Simulation summary

Within transition-state theory with Eckart tunneling on PW6B95-D3(BJ)//ωB97X-D3(BJ), the gas-phase formation of TaH₂Cl₃ and SiH₃Cl from TaHCl₄ and SiH₄ via ligand exchange (remark: not checked against measurements) is found to have a log10 of the high-pressure-limit rate constant (cm³ molecule⁻¹ s⁻¹) at 100 °C of -25.5, a log10 of the high-pressure-limit rate constant (cm³ molecule⁻¹ s⁻¹) at 200 °C of -23.0, a log10 of the high-pressure-limit rate constant (cm³ molecule⁻¹ s⁻¹) at 300 °C of -21.3 and a log10 of the high-pressure-limit rate constant (cm³ molecule⁻¹ s⁻¹) at 400 °C of -20.1.

Within RPBE//rev-vdW-DF2, CF₂C(OH)CHC(CF₃)OH adsorbed on Al/Cu-terminated η2-CuAl(001) (axes b < c < a) (remark: the same calculation in rev-vdW-DF2 missed its lab check on binding energies) is found to have an adsorption Gibbs free energy ΔG_ads(T, p) at T = 200 °C and p = 10 Pa, harmonic approximation of 0.71 eV, an adsorption Gibbs free energy ΔG_ads(T, p) at T = 300 °C and p = 10 Pa, harmonic approximation of 1.04 eV and an adsorption Gibbs free energy ΔG_ads(T, p) at T = 400 °C and p = 10 Pa, harmonic approximation of 1.36 eV.

An O atom (bonded to 2 In and 2 Zn; 3.68 Å from the defect) at an O vacancy with one H 3.5 Å away (charge -1; as H on metal; the missing O was bonded to 3 In and 1 Zn; the metals nearest to the vacant site are Zn at 1.5 Å, Zn at 1.7 Å, Zn at 1.8 Å, Zn at 2.4 Å and Zn at 3.2 Å) in amorphous-phase InGaZnO₄ was studied in HSE06 on r2SCAN geometries (remark: such values missed their lab check; a learned potential made the glass; metals trap two of the electrons, and in HSE06 such forms are almost never as stable as charge +1; includes a lasting rearrangement of the glass), where its ¹⁷O quadrupole coupling constant (C_Q) equals 2.93 MHz.

Within PBEsol on r2SCAN geometries, vacancy-mediated In diffusion in ZrB₂ in P6/mmm (substitutional on the Zr site, paired with V_Zr) (remark: the same calculation in r2SCAN missed its lab check; may not be converged with the cell's size) is found to have an activation energy for diffusion with a frozen-in vacancy concentration of 5.21 eV.

Within ωB97X-D3(BJ), gas-phase oxidative addition of CH₃OH at Ru(cod)(CO)₂ to form RuH(CH₃O)(cod)(CO)₂ (cod: 1,5-cyclooctadiene) is found to have an entropy of reaction at 298 K and 1 bar of -177.6 J/(mol K) and a reaction zero-point energy change ΔE_ZPE of 1.5 kJ/mol.

Within rev-vdW-DF2, Cu(CH3C(O)CHC(CH2)O)(acac) adsorbed on Al/Cu-terminated θ-CuAl2(101) (acac: acetylacetonate) (remark: some starts fell apart, so it may be short-lived) is found to have a net Bader charge of the adsorbate of -2.76 e, an adsorption-induced work function change at a coverage of one adsorbate per 1.88 nm² of -1.04 eV and a highest harmonic wavenumber of the adsorbate of 3119 1/cm.

Within PBEsol (partly with r2SCAN force constants) + T-matrix and Boltzmann transport, C on N's site in wurtzite AlN in P63mc (charge +5, C relaxed off the site, like an interstitial beside a vacancy, no free-carrier scattering, 1e20 defects/cm³) (remark: the same calculation in r2SCAN missed its lab check on dopants that give free carriers; the defect's scattering is probably a little low) is found to have an average phonon-defect scattering rate at 2 THz of 3.9 ns⁻¹, an average phonon-defect scattering rate at 3 THz of 25 ns⁻¹, an average phonon-defect scattering rate at 4 THz of 120 ns⁻¹, an average phonon-defect scattering rate at 6 THz of 410 ns⁻¹, an average phonon-defect scattering rate at 8 THz of 300 ns⁻¹ and an average phonon-defect scattering rate at 12 THz of 240 ns⁻¹.

Ni on Y's site in cubic Y2O3 in Ia-3 (charge +1, on the Y site with 6 O at 2.28 Å, atom: Y with 6 O at 2.22 to 2.33 Å, 4.0 Å from the defect) was studied in PBEsol ΔSCF on r2SCAN geometries (remark: such values missed their lab check, which had only other elements), where its Y 3d core-level shift relative to the same site in the perfect crystal equals 0.28 eV and its Y 3d core-level binding energy shift relative to the average over Y sites in the perfect crystal equals 0.25 eV.

One NH3 molecule in amorphous SiO₂ with one OH group per six Si atoms (Si₃₆O₇₅H₆ model) (at the TS, bottleneck of one cell, d(center–nearest atom) = 2.04 Å in the unperturbed host, guest–host d_min = 2.18 Å for H···O) was studied in r2SCAN+rVV10 (remark: the glass is a bond-switching model; one of the path's saddles is unconfirmed, so the barrier may be too low; a lower path may be missing), where its overall charge on the molecule by Bader partitioning equals 0.01 e, its maximum intramolecular bond distance equals 1.022 angstrom, its displacement of the most displaced atom of the amorphous host equals 2.38 angstrom, its strain energy E_strain of the host glass equals 0.47 eV and its strain energy remaining after removal of the gas equals 0.05 eV.

Co in P6₃/mmc (relaxed [0001] tensile loading at a fixed hydrostatic pressure of 4 GPa, with the pressurized crystal as the stress and strain reference) was studied in PBEsol (remark: past the first instability in PBEsol), where its deformation enthalpy at 27.5% elongation equals 546.9 meV per atom, its deformation enthalpy at 30% elongation equals 613.2 meV per atom, its deformation enthalpy at 32.5% elongation equals 678.8 meV per atom and its deformation enthalpy at 35% elongation equals 743.7 meV per atom.

Within LAK on r2SCAN geometries, a Ga atom (bonded to 4 O; 2.96 Å from the defect) at interstitial H (charge -1; as H on metal; nearest metals In at 1.8 Å, Ga at 2.9 Å, Ga at 3.0 Å, Ga at 3.2 Å and Ga at 3.3 Å) in a-In-Ga-O (cation ratio In:Ga = 1:1) (remark: such values missed their lab check; a learned potential made the glass; usually not the lowest form at this charge) is found to have a ⁷¹Ga NMR quadrupolar coupling parameter C_Q of 17.2 MHz.

Within r²SCAN, a Zn atom (bonded to 4 O at 1.95 to 2.16 Å) in a-In-Zn-O (cation ratio In:Zn = 1:3) (quenched, defect-free, sample ID 5) (remark: such values missed their lab check; a learned potential made the glass) is found to have a C_Q(⁶⁷Zn) of 25.9 MHz and an EFG asymmetry parameter η of 0.49.

the third transition state in the aqueous cleavage of the Mo-O bond of MoO2(OH)-OMoO2OH (a cluster model of MoO3) by HO2⁻ (keeping its O-O bond) (3 further explicit waters, etchant at 1 mol/L, a path on which the metal first binds the new group; at this point: Mo-O breaks) was studied in B3LYP-D4/C-PCM, where its unsigned wavenumber of the imaginary mode equals 70 1/cm.

Within ωB97X-D3(BJ), the pre-reaction complex of the gas-phase protolysis Si(OCH₃)₃(OH) + H₂O → Si(OCH₃)₂(OH)₂ + CH₃OH (multiplicity = 1) is found to have a Si–O separation for the bond that undergoes scission in the reaction of 1.65 angstrom, a silicon-oxygen bond order from Mayer analysis for the bond that the reaction breaks of 1.09, a H–O separation for the bond that undergoes scission in the reaction of 0.98 angstrom, a hydrogen-oxygen bond order from Mayer analysis for the bond that the reaction breaks of 0.97, a Si–O separation for the bond created by the reaction of 3.41 angstrom and a MBO(Si–O) for the bond formed during the reaction of 0.04.

Within r²SCAN, polar orthorhombic (Pca21) Hf₀.₅Zr₀.₅O₂ with Zn on 3.12% of the cation sites and compensating vacancies on 1.56% of the O sites (Zr₁₆Hf₁₅ZnO₆₃ SQS (one configuration), (111) film strained biaxially by -2%, collective polarization reversal with role reversal of polar and spacer layers) (remark: the same calculation in r2SCAN+rVV10 missed its lab check; real films switch at far lower fields) is found to have an intrinsic switching field from the maximum slope of the energy path, forward of 8.9 MV/cm and an E_c,int from the path's maximum slope, backward direction of 4.9 MV/cm.

a parallel bilayer of GaSe-type AlS on GaS midway between AbbA BccB and AbbA CaaC stacking (sites lettered from the bottom, anions in capitals, strained to a common lattice) was studied in LDA (remark: not checked against measurements), where its total energy relative to the AbbA BccB-stacked bilayer equals 11.76 meV per unit cell, its vertical distance between the nearest atomic planes of adjacent layers equals 3.181 angstrom and its electrostatic potential offset between vacuum plateaus (top minus bottom) equals 30.9 mV.